DFT results

compound; symmetry; case; functional; remark; result
CaCu2Se2; P-3m1; -; revM06; -; computed minimum direct band gap 3.676 eV
PdHF6; C2/m; +1.5% biaxial strain in the (001) plane, other dimensions held; r2SCAN+D3(BJ); doubtful: the average over energy may be far from the value at the Fermi level itself, and can even change the other way; DOS within ~0.2 eV of E_F 0.677 states/eV per atom
monoclinic OsGaO4; P21/c; (100) biaxial strain, ε_∥ = +1%, ε_⊥ = 0; PET-MAD-S 1.6 (machine-learned potential); -; "strain energy 3.599 meV per atom; ⟨σ_∥⟩ (tension positive) 5.347 GPa"
tetragonal MoCoPd2; P4/mmm; -; EAM (force field); -; bulk modulus K 170 GPa